First-principles data

DFT (LDA) run on NbMoN (space group #129), (100) slab, 10.8 Å thick film (remark: doubtful: it includes the strain energy of another functional's geometry) finished: surface formation energy = 3.43 J m⁻²
DFT-r2SCAN run on Ta5Au (space group #65), (100) slab, 6.9 Å thick film finished: surface formation energy = 2.77 J m⁻²
DFT-r2SCAN run on BaIrRh2In4 (space group #166), (10-10) slab, 5.2 Å thick film finished: mean nearest-neighbour (NN) spacing = 2.731 angstrom, distance between the top and bottom atomic planes of the slab = 5.872 angstrom, separation of the closest pair of atoms = 2.594 angstrom
DFT-HSE06 run on MnFe3Co2 (space group Cmmm), (010) surface, 11.9 Å film finished: D(E) averaged from about 0.2 eV below to about 0.2 eV above EF = 0.256 states/eV per atom, spin polarization near EF = -19.92 %, maximum spin magnetic moment on a single atom = 3.677 μ_B
DFT-HSE06 run on TaMnB4 (space group #191) finished: D(E) averaged from about 0.4 eV below to about 0.4 eV above EF = 0.196 states/eV per atom, maximum spin magnetic moment on a single atom = 3.111 μ_B
r2SCAN+SOC run on SrAs (space group #187) (remark: doubtful: the gap is so narrow that the bands may be crossed or inverted) finished: calculated direct gap Eg,dir = 0.945 eV
DFT-r2SCAN run on Rh2In3, thin (0001)-oriented layer, thickness ~11 Å, Al replacing the outermost In atoms finished: D(E) averaged from about 0.2 eV below to about 0.2 eV above EF = 0.497 states/eV per atom
DFT-PBEsol run on FePt4PdP (space group #123), neutral O interstitial (O_{i}), 28-atom host supercell (remark: not the ground state) finished: D(E) averaged from about 0.4 eV below to about 0.4 eV above EF = 0.657 states/eV per atom, spin polarization near EF = -40.14 %, total spin magnetic moment of the cell = 17.06 μ_B, maximum spin magnetic moment on a single atom = 3.322 μ_B
HSEsol run on CrRu2 (space group #12), (100) slab, 9.3 Å thick film finished: calculated band gap = 0.00 eV
DFT-r2SCAN run on Ruddlesden–Popper Sr3Ti2O7, substitutional In impurity at the Sr site (In_{Sr}) (12-fold site), substituted fraction x = 1/6 (remark: doubtful: the moment doesn't fit the electron count, so bands are partly filled on this k-mesh) finished: total spin magnetic moment of the cell = 0.874 μ_B, maximum spin magnetic moment on a single atom = 0.394 μ_B
DFT-r2SCAN run on A15 Nb3Ir, substitutional Mn impurity at the Ir site (Mn_{Ir}), substituted fraction x = 1/8 finished: lattice parameter a = 5.140 angstrom, ⟨d⟩ from the doped site to its 12 NNs = 2.841 angstrom, change in cell volume per atom = -0.532 %
DFT-PBEsol run on MoCr, thin (010)-oriented layer, parent-cubic {110} orientation, thickness of about 11 Å, with replacement of the outermost chromium by tantalum finished: mean nearest-neighbour (NN) spacing = 2.571 angstrom, thickness between the outermost atoms = 8.731 angstrom, distance from a substituted site to the nearest host atom in the film = 2.571 angstrom
WC run on HfTiC2 (space group #129), neutral C interstitial (C_{i}), 32-atom host supercell finished: D(E) averaged from about 0.4 eV below to about 0.4 eV above EF = 0.197 states/eV per atom
r2SCAN+rVV10 run on Sr3ZnPtO6 (space group #167), substitutional Cd impurity at the Zn site (Cd_{Zn}), substituted fraction x = 1/4 finished: substitution energy = 0.53 eV
r2SCAN+SOC run on YbZn11 (space group I41/amd), neutral Yb-on-Zn antisite (site 1 of 3), 24-atom cell finished: D(E) averaged from about 0.4 eV below to about 0.4 eV above EF = 1.240 states/eV per atom
DFT-HSE06 run on Hf2Zr3N5 (space group #139), (110) slab, 9.1 Å thick film finished: calculated band gap = 0.00 eV